DFT results

- orthorhombic trilead tetraoxide (Pb3O4) in No. 55, +3% uniaxial strain along [010]: DFT (r2SCAN) min. optical phonon freq. at Γ (imag. as negative) 30.63 1/cm, average high-frequency dielectric constant 5.850, directionally averaged long-wavelength refractive index 2.419 [lab value: unstrained Pb3O4 (minium): refractive index 2.42 (at 589 nm, single listed value)]
- rhombohedral Hf-V-Ag compound Hf2V3Ag in No. 166: MACE-MPA-0 (machine-learned potential) min. optical phonon freq. at Γ (imag. as negative) 66.72 1/cm
- orthorhombic manganese nickel oxide (MnNiO2) in No. 65, at 4 GPa: DFT (r2SCAN) min. optical phonon freq. at Γ (imag. as negative) 139.0 1/cm
- Ir3CuAl4 in P4/mmm: optPBE-vdW min. optical phonon freq. at Γ (imag. as negative) 68.32 1/cm
- tetragonal Cs2Na2SIBr in No. 107: DFT-PBEsol min. optical phonon freq. at Γ (imag. as negative) 15.39 1/cm, average high-frequency dielectric constant 3.142, directionally averaged long-wavelength refractive index 1.773, birefringence (n_e − n_o) 0.056
- B8 magnesium telluride, +1.5% shear strain between [1-100] and [11-20]: DFT (r2SCAN) min. optical phonon freq. at Γ (imag. as negative) 92.34 1/cm, average high-frequency dielectric constant 7.589, directionally averaged long-wavelength refractive index 2.755
- tetragonal MgCu2SiS4 in No. 121, +2.25% biaxial strain in the (001) plane: DFT-PBEsol min. optical phonon freq. at Γ (imag. as negative) 82.49 1/cm, average high-frequency dielectric constant 6.978, directionally averaged long-wavelength refractive index 2.642, birefringence (n_e − n_o) 0.035
- tetragonal Nb-Ni compound NbNi4 in No. 87: DFT-PBEsol min. optical phonon freq. at Γ (imag. as negative) 184.6 1/cm
- hexagonal Ga3P2As in No. 186: DFT-PBEsol min. optical phonon freq. at Γ (imag. as negative) 41.76 1/cm, mean phonon thermal conductivity κ_ph at a temperature of 300 K 38.46 W m-1 K-1, lattice thermal conductivity perpendicular to the c axis at room temperature 43.57 W m-1 K-1, κ_ph ∥ c at room temperature 28.25 W m-1 K-1, mean phonon thermal conductivity κ_ph at room temperature, excluding phonon-isotope scattering 39.79 W m-1 K-1
- GaAl2N3 in P-3m1, at 4 GPa: DFT (r2SCAN) min. optical phonon freq. at Γ (imag. as negative) 171.9 1/cm, mean phonon thermal conductivity κ_ph at a temperature of 300 K 26.01 W m-1 K-1, lattice thermal conductivity perpendicular to the c axis at room temperature 27.20 W m-1 K-1, κ_ph ∥ c at room temperature 23.64 W m-1 K-1, mean phonon thermal conductivity κ_ph at room temperature, excluding phonon-isotope scattering 26.21 W m-1 K-1
- monoclinic PbCdBr2I2 in No. 12, +3.38% shear strain between [010] and [001]: HSE06+D3 min. optical phonon freq. at Γ (imag. as negative) 33.08 1/cm
- orthorhombic Li2CdGeS2Te2 in No. 42: hybrid DFT (HSE06) min. optical phonon freq. at Γ (imag. as negative) 48.14 1/cm
- monoclinic Ta-Co-Rh compound TaCoRh in No. 12, -1.5% biaxial strain in the (001) plane: DFT-PBEsol min. optical phonon freq. at Γ (imag. as negative) 111.3 1/cm
- trigonal tin bismuth selenide (SnBi4Se7) in No. 164, on the lattice of SnBi4S7: rVV10 min. optical phonon freq. at Γ (imag. as negative) 28.25 1/cm
- tetragonal B3N2Sb in No. 115: PET-MAD-S 1.6 (machine-learned potential) min. optical phonon freq. at Γ (imag. as negative) -218.1 1/cm
- tetragonal Zr-Ti-Al-In compound ZrTi2AlIn2 in No. 139: DFT (r2SCAN) min. optical phonon freq. at Γ (imag. as negative) 78.64 1/cm